DFT results

Task: estimate the ωB97M-V//r2SCAN+rVV10 result for the reaction O-H* + Si2H6 → O-SiH2(SiH3)* + H2 on a-HfO$_2$ with a surface OH coverage of 6.7 per nm² (surface cell area 1.19 nm²) (remark: r2SCAN+rVV10 missed its lab check on barriers; one patch of a glass that a learned potential made).
Answer: activation barrier (from the adsorbed state) 1.05 eV and transition-state energy (relative to the separated reactants) 0.38 eV

Q: What does optB88-vdW//r2SCAN+rVV10 give for the reaction Mo(PhEt)2 → Mo(PhEt)* + PhEt (Mo(PhEt)2 = bis(ethylbenzene)molybdenum) on amorphous Si$_3$N$_4$ bearing 4.3 fluorine atoms and 4.3 NH groups per square nanometer (surface cell area 1.16 nm²) (remark: r2SCAN+rVV10 missed its lab check on barriers; a lower path may exist; crowded by its periodic images; from a constrained structure, not a true saddle; its edge-sharing tetrahedra may be unusually reactive; one patch of a glass that a learned potential made; the slab has a lower form)?
A: The activation barrier (from the adsorbed state) is 1.99 eV.

Q: What does rev-vdW-DF2//r2SCAN+rVV10 give for the reaction MoO2(acac)2 → MoO2(acac)* + acac* (MoO2(acac)2 = bis(acetylacetonato)dioxomolybdenum) on clean (0001) facet of Ru (surface cell area 1.57 nm²) (remark: r2SCAN+rVV10 missed its lab check on barriers; a bond of the adsorbed molecule is much longer than in the gas; a higher saddle may lie on the way; an unconfirmed saddle)?
A: The activation barrier (from the adsorbed state) is 0.56 eV.

Task: estimate the rev-vdW-DF2//r2SCAN+rVV10 result for the reaction [C4H9S]* + Ru(EtCp)2 → EtCp* + [C4H9S]Ru(EtCp) (Ru(EtCp)2 = bis(ethylcyclopentadienyl)ruthenium) at a full inhibitor layer of butanethiol (bound by BuSH + NH2* → C4H9S* + NH3; 3.4 per nm²), less one molecule per cell, on Si(100)-(2×1), with one NH2 and one H on each dimer, and every NH2 on the same side of the row (1.18 nm² cell) (remark: not checked against measurements; a higher saddle may lie on the way; crowded by its periodic images; from a constrained structure, not a true saddle).
Answer: activation barrier (from the adsorbed state) 3.69 eV

Task: estimate the rev-vdW-DF2//r2SCAN+rVV10 result for the reaction Ru(chd)(CO)2* + H2 → RuH(chd)(CO)2* + H* (with that H on an atom that held the fragment) on TiN(111), with a full layer of O in the places of the next N, and H on one O in three, carrying the product of Ru(chd)(CO)3 → Ru(chd)(CO)2* + CO (surface cell area 0.93 nm²) (remark: not checked against measurements).
Answer: activation barrier (from the adsorbed state) 0.52 eV, transition-state energy (relative to the separated reactants) 0.40 eV and largest barrier from a minimum on the path itself 0.62 eV

Task: estimate the optB88-vdW//r2SCAN+rVV10 result for the reaction Si-H* + Hf(MeCp)2Me(OMe) → Si-OMe* + HfH(MeCp)2Me (Hf(MeCp)2Me(OMe) = methoxo(methyl)bis(methylcyclopentadienyl)hafnium) on α-cristobalite SiO$_2$(101) surface with 4.9 Si-H groups per nm² (surface cell area 1.63 nm²) (remark: r2SCAN+rVV10 missed its lab check on barriers; a lower path may exist).
Answer: activation barrier (from the adsorbed state) 1.20 eV and transition-state energy (relative to the separated reactants) 0.35 eV

Task: estimate the optB88-vdW//r2SCAN+rVV10 result for the reaction MoCl5 → MoCl4* + Cl* at a full inhibitor layer of phenylphosphonic acid (bound by PhPO3H2 → PC6H6O3* + ½ H2; 2.0 per nm²) on clean (110) facet of W (surface cell area 1.48 nm²) (remark: not checked against measurements; from a constrained structure, not a true saddle; the adsorbed precursor is ionized, so this holds only at about one per cell).
Answer: activation barrier (from the adsorbed state) 2.93 eV

Q: What does r2SCAN+rVV10 give for the reaction C4H12NOSi* + H* → C4H13NOSi at a full inhibitor layer of bis(dimethylamino)dimethylsilane (bound by SiMe2(NMe2)2 + H* → SiC4H12N* + C2H7N; 2.8 per nm²) on Co native oxide surface model: wurtzite CoO(0001), 5.7 OH/nm², all bridging (surface cell area 1.40 nm²) (remark: this method missed its lab check on layers' densities and losses; the saddle may be that of another motion)?
A: The activation barrier is 1.81 eV.

Q: What does r2SCAN+rVV10 give for the reaction Ta(NtBu)(NMe2)3 → C10H26N4Ta* + H* (by C-H scission; Ta(NtBu)(NMe2)3 = (tert-butylimido)tris(dimethylamido)tantalum) on clean (111) facet of Cu (surface cell area 1.48 nm²) (remark: this method missed its lab check on barriers)?
A: The activation barrier (from the adsorbed state) is 1.02 eV and the transition-state energy (relative to the separated reactants) is -1.01 eV.

Task: estimate the r2SCAN+rVV10 result for the reaction HfCp2Me2 → Hf(C5H5)2Me* + Me* (HfCp2Me2 = bis(cyclopentadienyl)dimethylhafnium) on clean (0001) facet of Co (surface cell area 0.84 nm²) (remark: this method missed its lab check on barriers; an approximate top, which may be no true saddle; crowded by its periodic images).
Answer: activation barrier (from the adsorbed state) 0.23 eV and transition-state energy (relative to the separated reactants) -1.10 eV

Task: estimate the r2SCAN+rVV10 result for the reaction Ru(CO)3(tmm·H)* + H2 → RuH(CO)3(tmm·H)* + H* (with that H on an atom that held the fragment) on amorphous WO3 with 4.1 OH per nm² (a model of tungsten's native oxide), carrying the product of O-H* + Ru(tmm)(CO)3 → O-Ru(CO)3(tmm·H)* (surface cell area 1.46 nm²) (remark: not checked against measurements; one patch of a glass that a learned potential made).
Answer: activation barrier (from the adsorbed state) 1.21 eV and transition-state energy (relative to the separated reactants) 1.13 eV